{"compound": "hydroxylated MgO(111), with 13.1 bridging OH per nm²", "system": "band of the O-H stretch of weakly hydrogen-bonded OH bonded to three Mg (3 modes per cell) at the reacting site after the step O-H* + SiMe3(NMe2) → O-SiMe3* + HNMe2, simulation cell of 0.9 nm²", "method": "rev-vdW-DF2", "remark": "such values missed their lab check in r2SCAN+rVV10; the product may have lower forms", "harmonic wavenumber (intensity-weighted mean) [cm-1]": 3814}
{"compound": "non-crystalline In–Ga–Zn oxide with [In]:[Ga]:[Zn] = 1:3:6", "system": "Zn atom (bonded to 4 O; 3.75 Å from the defect) at interstitial H (charge -1; as a hydroxyl; nearest metals Zn at 2.4 Å, Zn at 2.7 Å, In at 2.7 Å, In at 2.7 Å and In at 2.8 Å)", "method": "r2SCAN meta-GGA", "remark": "not checked against measurements; a learned potential made the glass; metals trap two of the electrons, and in HSE06 such forms are almost never as stable as charge +1; includes a lasting rearrangement of the glass; without the cell's charged background, about 0.2 eV higher per unit of positive charge; with the core hole its sign may differ", "initial-state Zn 1s binding-energy shift (relative to its element's mean in the defect-free film) [eV]": -0.30, "initial-state Zn 1s binding-energy shift (relative to the same atom without the defect) [eV]": 0.01}
{"compound": "protonolysis reaction NbF₅(g) + HI(g) → NbF₄I(g) + HF(g)", "method": "PW6B95-D3(BJ)//ωB97X-D3(BJ)", "remark": "the same calculation in ωB97M-V missed its lab check on transition metals' reaction enthalpies", "reaction enthalpy at 298 K [kJ/mol]": 37.2}
{"compound": "amorphous InGaZnO₄ with a low mass density of 5.53 g cm⁻³", "system": "O atom (bonded to 3 In; to 2 In and 1 Ga without the defect; 2.72 Å from the defect) at interstitial H (charge -1; as a hydroxyl; nearest metals Ga at 2.3 Å, Ga at 2.4 Å, Ga at 3.0 Å, Ga at 3.0 Å and Ga at 3.1 Å)", "method": "r2SCAN meta-GGA", "remark": "not checked against measurements; a learned potential made the glass; metals trap two of the electrons, and in HSE06 such forms are almost never as stable as charge +1; includes a lasting rearrangement of the glass; without the cell's charged background, about 0.2 eV higher per unit of positive charge; with the core hole its sign may differ", "initial-state O 1s binding-energy shift (relative to its element's mean in the defect-free film) [eV]": -1.03, "initial-state O 1s binding-energy shift (relative to the same atom without the defect) [eV]": -0.75}
{"compound": "polar orthorhombic (Pca21) ZrO2 with Sc on 3.12% of the cation sites and Cl on 1.56% of the anion sites", "system": "stress-free, one quasi-random Zr31ScO63Cl cell", "method": "r2SCAN+rVV10", "mean Born effective charge of Sc [e]": 3.85, "mean Born effective charge of Zr [e]": 5.37, "mean Born effective charge of O [e]": -2.69, "mean Born effective charge of Cl [e]": -1.15}
{"compound": "gas-phase reaction TiI → Ti + I", "method": "PBE0-D3(BJ)", "remark": "a ground state's spin is unsure", "bond dissociation enthalpy at 298 K [kJ/mol]": 322.5, "reaction entropy at 298 K and 1 bar [J/(mol K)]": 91}
{"compound": "H-terminated Si(001)-(2×1)", "system": "band of the Ge-H stretch of GeH2 bonded to two Si (the lower in wavenumber of 2 such; one mode per cell) at the reacting site before the step H* + H* → H2(g) (with both atoms from the first of two neighbouring top atoms that aren't dimerised (SiH-H and GeH-H); each site atom also has an outer H), simulation cell of 2.4 nm²", "method": "rev-vdW-DF2", "harmonic wavenumber [cm-1]": 1999}
{"compound": "an isolated pair of neutral I and W atoms", "system": "lowest electronic state found, spin-unrestricted", "method": "scalar-relativistic r2SCAN", "net number of unpaired spins (1.8 Å apart)": 5, "net number of unpaired spins (2 Å apart)": 5, "net number of unpaired spins (2.2 Å apart)": 5, "net number of unpaired spins (2.4 Å apart)": 5}
{"compound": "gaseous SiH3(NsBu2)", "system": "name: (di-sec-butylamino)silane (DSBAS)", "method": "ωB97M-V without VV10//ωB97X-D3(BJ)", "dipole moment [D]": 1.33}
{"compound": "amorphous In-Ga-Zn oxide (In:Ga:Zn = 2:1:1)", "system": "O atom (neighbours Ga at 1.90 Å (which has 4 O), In at 2.11 Å (4 O), In at 2.17 Å (5 O); 2.44 Å from the defect) at an O vacancy (charge +1; the missing O was bonded to 3 In and 1 Zn; nearest metals In at 2.1 Å, Zn at 2.2 Å, In at 2.3 Å, In at 2.5 Å and Ga at 3.3 Å)", "method": "LAK on r2SCAN geometries", "remark": "a learned potential made the glass; it may ionize in a larger cell; this form is never the stable one in HSE06", "net s spin on the atom (in its PAW sphere) [electrons]": 0.010, "net p spin on the atom (in its PAW sphere) [electrons]": 0.028}
{"compound": "H atom transfer from adsorbed CH₃CNCH₃ to the Al-terminated RuAl(100) surface, leaving CH₃NCCH₂*", "method": "optB88-vdW//rev-vdW-DF2", "remark": "the same calculation in rev-vdW-DF2 missed its lab check", "activation barrier from the adsorbed reactant [eV]": 1.36}
{"compound": "non-crystalline In–Ga–Zn oxide with [In]:[Ga]:[Zn] = 1:3:2", "system": "O atom (bonded to 2 In, 1 Ga and 1 Zn; 2.54 Å from the defect) at interstitial H (charge +1; as a hydroxyl; nearest metals Ga at 2.5 Å, Zn at 2.6 Å, Zn at 2.6 Å, Zn at 2.7 Å and Zn at 2.7 Å)", "method": "r2SCAN meta-GGA", "remark": "not checked against measurements; a learned potential made the glass; without the cell's charged background, about 0.2 eV higher per unit of positive charge; with the core hole its sign may differ", "initial-state O 1s binding-energy shift (relative to its element's mean in the defect-free film) [eV]": 0.53, "initial-state O 1s binding-energy shift (relative to the same atom without the defect) [eV]": 0.06}
{"compound": "β-Si₃N₄(0001) with 6.0 F and 6.0 NH per nm² and adsorbed HBr", "system": "0.67 intact molecules per nm²", "method": "rev-vdW-DF2//r2SCAN+rVV10", "remark": "not checked against measurements", "adsorption energy (negative if bound) [eV]": -0.22}
{"compound": "the gas-phase reaction LiMe → Li + Me", "method": "a collision-limit estimate on r2SCAN-D4//PBE0-D3(BJ)", "remark": "not checked against measurements", "log10 of an upper bound on the high-pressure rate constant in s⁻¹ (200 °C)": -3.7, "log10 of an upper bound on the high-pressure rate constant in s⁻¹ (300 °C)": -0.3, "log10 of an upper bound on the high-pressure rate constant in s⁻¹ (400 °C)": 2.1}
{"compound": "wurtzite-type ZnO(101̄0), clean surface", "system": "ligand transfer O* + Hacnac → O-H* + acnac* (acnac = 4-iminopent-2-en-2-olate), which hands acnac to a top Zn atom (originally bonded to 3 O), cell area 1.34 nm²", "method": "rev-vdW-DF2//r2SCAN+rVV10", "remark": "not checked against measurements", "activation barrier (from the adsorbed state) [eV]": 0.23, "transition-state energy (relative to the separated reactants) [eV]": -1.33, "reverse barrier [eV]": 0.02}
{"compound": "diamond (C)", "system": "vacancy-H pair (V_C–Hᵢ), charge -2, spin 1/2, about Cs symmetry, nucleus: C with 1 H at 1.10 Å and 3 C at 1.51 to 1.52 Å, 2.71 Å from the atom with the most spin", "method": "r2SCAN on HSE06 geometries", "remark": "in a test radical the isotropic part was over 25% off the all-electron value", "isotropic ¹³C hyperfine coupling a [MHz]": -7.80, "axial ¹³C hyperfine coupling b (A∥ = a + 2b) [MHz]": -0.61}